Calculated properties

formula, symmetry, case, method, remark, result
scandium monotelluride, "P6₃/mmc, hexagonal", at 3 GPa, MS2, -, density of states N(E) averaged over approximately EF ± 0.2 eV 0.505 states/eV per atom
Ti4VC4, I4/m, on the lattice of Ti4HfC4, PBEsol, -, density of states N(E) averaged over approximately EF ± 0.2 eV 0.511 states/eV per atom
TiNiSi4, R-3m, -1.5% uniaxial strain along [11-20], HSE06, -, density of states N(E) averaged over approximately EF ± 0.2 eV 0.264 states/eV per atom; E(ε) − E(0) 1.538 meV/atom; σ_uniaxial (tensile > 0) -2.376 GPa
GeNi₇, "Fm-3m, cubic", -, HSE12, -, density of states N(E) averaged over approximately EF ± 0.2 eV 0.371 states/eV per atom; electron spin polarization in an energy window around EF -45.16 %; max. atomic spin moment ms 0.940 μ_B
ZrPd, P4/nmm, on the lattice of TaPd, r2SCAN, -, density of states N(E) averaged over approximately EF ± 0.2 eV 0.719 states/eV per atom
Co₂FeGa, "Fm-3m, cubic", (001) plane strained biaxially by +0.8%, HSE03, -, density of states N(E) averaged over approximately EF ± 0.2 eV 0.676 states/eV per atom; electron spin polarization in an energy window around EF -62.31 %; max. atomic spin moment ms 3.246 μ_B; E(ε) − E(0) -1.069 meV/atom; avg. in-plane stress (+ = tension) 0.565 GPa
AlGeMn₂, "I4mm, tetragonal", "uniaxially strained by +2% along [110], zero transverse strain", r²SCAN+rVV10, "doubtful: the average over energy may be far from the value at the Fermi level itself, and can even change the other way", density of states N(E) averaged over approximately EF ± 0.2 eV 0.600 states/eV per atom
CdIn₄La, "P4/mmm, tetragonal", -, AM05+SOC, -, density of states N(E) averaged over approximately EF ± 0.2 eV 0.597 states/eV per atom
fluorite-type platinum dialuminide, "Fm-3m, cubic", +2.4% [111] uniaxial strain, rev-vdW-DF2, -, density of states N(E) averaged over approximately EF ± 0.2 eV 0.404 states/eV per atom; ⟨vF⟩ 9.654 10⁵ m/s; E(ε) − E(0) 3.902 meV/atom; σ_uniaxial (tensile > 0) 2.758 GPa
Ge₃Y, "Cmcm, orthorhombic", (010) plane strained biaxially by +1.6%, r2SCAN, -, density of states N(E) averaged over approximately EF ± 0.2 eV 0.312 states/eV per atom; E(ε) − E(0) 5.386 meV/atom; avg. in-plane stress (+ = tension) 2.548 GPa
Cr₃V₂, "I4/mmm, tetragonal", (110) plane strained biaxially by +1%, LDA, -, density of states N(E) averaged over approximately EF ± 0.2 eV 0.627 states/eV per atom; E(ε) − E(0) 2.459 meV/atom; avg. in-plane stress (+ = tension) 3.406 GPa
Cu₂InMg₃, "P4/mmm, tetragonal", -, OFR2, -, density of states N(E) averaged over approximately EF ± 0.2 eV 0.303 states/eV per atom
rhodium monoarsenide, "P6₃/mmc, hexagonal", at the lattice parameters of RhSb, r2SCAN, -, density of states N(E) averaged over approximately EF ± 0.2 eV 0.691 states/eV per atom; ⟨vF⟩ 5.600 10⁵ m/s
ZrCoNiZn, F-43m, -0.5% uniaxial strain along [111], LDA, -, density of states N(E) averaged over approximately EF ± 0.2 eV 0.807 states/eV per atom; ⟨vF⟩ 3.220 10⁵ m/s; E(ε) − E(0) 0.191 meV/atom; σ_uniaxial (tensile > 0) -1.016 GPa
B₂Co₂Ta, "I4/mmm, tetragonal", (110) plane strained biaxially by -2.25%, r2SCAN, -, density of states N(E) averaged over approximately EF ± 0.2 eV 0.455 states/eV per atom; E(ε) − E(0) 22.48 meV/atom; avg. in-plane stress (+ = tension) -17.58 GPa
MoTi₃, "Immm, orthorhombic", -, r2SCAN, -, density of states N(E) averaged over approximately EF ± 0.2 eV 1.195 states/eV per atom; ⟨vF⟩ 2.804 10⁵ m/s; intraband plasma frequency ωp (isotropic average) 4.288 eV; orientation-averaged ρλ product 9.006 10⁻¹⁶ Ω m²
AlAuTa₂, "Cmm2, orthorhombic", at the lattice parameters of Ta₂AuZn, rev-vdW-DF2, -, density of states N(E) averaged over approximately EF ± 0.2 eV 0.515 states/eV per atom; ⟨vF⟩ 4.016 10⁵ m/s
AuCaSi₃, "I4mm, tetragonal", at the lattice parameters of CaCuSi₃, r²SCAN+SOC, -, density of states N(E) averaged over approximately EF ± 0.2 eV 0.217 states/eV per atom
Ge₂PbSn₃, "I-4m2, tetragonal", -, rev-vdW-DF2, -, density of states N(E) averaged over approximately EF ± 0.2 eV 0.158 states/eV per atom; Hill shear modulus 19.28 GPa; E_VRH 49.04 GPa; elastic stiffness c11 64.31 GPa; elastic stiffness c12 16.93 GPa; elastic stiffness c13 26.57 GPa
ordered Sr₀.₅Ca₀.₅Ag, "Fm-3m, cubic", -, LDA, -, density of states N(E) averaged over approximately EF ± 0.2 eV 0.726 states/eV per atom; ⟨vF⟩ 5.967 10⁵ m/s
GaMgRu, "Cmcm, orthorhombic", -, r2SCAN, -, density of states N(E) averaged over approximately EF ± 0.2 eV 0.413 states/eV per atom; intraband plasma frequency ωp (isotropic average) 3.756 eV; orientation-averaged ρλ product 18.27 10⁻¹⁶ Ω m²
Pt₂SrYZn₂, "P-3m1, trigonal", -, LDA, doubtful, density of states N(E) averaged over approximately EF ± 0.2 eV 0.543 states/eV per atom
BaCdIn₃, "I4mm, tetragonal", -, HSE06, -, density of states N(E) averaged over approximately EF ± 0.2 eV 0.292 states/eV per atom
Hf2MoIn, P4/mmm, -, WC, -, density of states N(E) averaged over approximately EF ± 0.2 eV 0.563 states/eV per atom; ⟨vF⟩ 4.284 10⁵ m/s; Hill shear modulus 56.54 GPa; E_VRH 148.7 GPa; elastic stiffness c11 224.2 GPa; elastic stiffness c12 101.8 GPa